When Tl3YAc2Se6 (C2/m) is calculated with r2SCAN+rVV10, the formation energy per atom is -1.62 eV/atom.
When Ba2Pu3O8 (C2/m) is calculated with r²SCAN, the formation energy per atom is -3.30 eV/atom.
When La2FeAgN (P4/mmm) is calculated with r²SCAN, the formation energy per atom is -0.65 eV/atom.
We ran r²SCAN on La3Co7Pd2 (R-3m) and found that its formation energy per atom is -0.10 eV/atom.
When Mg3Cu4Al2 (C2/m) is calculated with r²SCAN, the formation energy per atom is -0.13 eV/atom.
When NaTlSbBr6 (P312) is calculated with r2SCAN+rVV10, the formation energy per atom is -0.88 eV/atom.
We ran r²SCAN on beta-Ni3Sb and found that its formation energy per atom is -0.06 eV/atom. When Ni3Sb (δ, Pmmn) is measured, the formation enthalpy is -75.3 kJ/mol.
We ran r²SCAN on La4IrIn (F-43m) and found that its formation energy per atom is -0.61 eV/atom.
When HfVW (Imma) is calculated with r²SCAN, the formation energy per atom is -0.10 eV/atom.
We ran r²SCAN on Sr2ZnGa3Ge4 (P-4m2) and found that its formation energy per atom is -0.36 eV/atom.
We ran r²SCAN on Nb2VCo9 (P4/mmm) and found that its formation energy per atom is -0.02 eV/atom.
When LiYbBi (P63mc) is calculated with r2SCAN+rVV10, the formation energy per atom is -0.89 eV/atom.
We ran r2SCAN+rVV10 on Rb3Ag3P2 (R-3m) and found that its formation energy per atom is -0.38 eV/atom.
When Rb2Pb2O3 (I2_13) is calculated with r²SCAN, the formation energy per atom is -1.40 eV/atom.
We ran r2SCAN+U on SrCoNbO5 (C2/c) and found that its formation energy per atom is -2.57 eV/atom.
When Cs2W2O7 (P21/c) is calculated with r²SCAN, the formation energy per atom is -2.38 eV/atom.
When SrCa2MgBr8 (P2/m) is calculated with r2SCAN+rVV10, the formation energy per atom is -2.14 eV/atom.
We ran r²SCAN on PdAuBi (I4mm) and found that its formation energy per atom is -0.09 eV/atom.
We ran r²SCAN on K2Cd2F7 (Cmmm) and found that its formation energy per atom is -2.39 eV/atom.
We ran r2SCAN+U on CaMgVF6 (P-31c) and found that its formation energy per atom is -3.67 eV/atom.
When Cs2TlCuF6 (I4/mmm) is calculated with r2SCAN+U, the formation energy per atom is -2.37 eV/atom.
We ran r2SCAN+rVV10 on C12H12NO2P (P21) and found that its formation energy per atom is -0.15 eV/atom.
When Sc5FeCu4 (P4/mmm) is calculated with r²SCAN, the formation energy per atom is -0.20 eV/atom.
We ran r²SCAN on YAgZnGa2 (I-4m2) and found that its formation energy per atom is -0.46 eV/atom.
We ran r2SCAN+rVV10 on Pb7Bi4Se13 (C2/m) and found that its formation energy per atom is -0.57 eV/atom.
When TlScGeI6 (P312) is calculated with r2SCAN+rVV10, the formation energy per atom is -0.87 eV/atom.
When Ca3In2Ga2 (C2/m) is calculated with r²SCAN, the formation energy per atom is -0.56 eV/atom.
When TlAgF3 (Pm-3m) is calculated with r²SCAN, the formation energy per atom is -1.60 eV/atom.
When Ca8PtAu2 (C2/m) is calculated with r²SCAN, the formation energy per atom is -0.55 eV/atom.
When Y4Sc3 (C2/m) is calculated with r²SCAN, the formation energy per atom is 0.10 eV/atom.
We ran r2SCAN+U on Bi2FeF11 (Ibam) and found that its formation energy per atom is -2.21 eV/atom.
We ran r2SCAN+U on AcCoF6 (C2/m) and found that its formation energy per atom is -3.35 eV/atom.